DFT results

Formula	Symmetry	System	Method	Remark	Result
barium hafnium sulfide BaHfS3	Pnma	-	PBEsol	-	electron effective mass 0.27 m_e
InBP2	R3m	(11-20) surface, 3.7 Å film	PW91	doubtful: it includes the strain energy of another functional's geometry	surface formation energy 0.10 J/m^2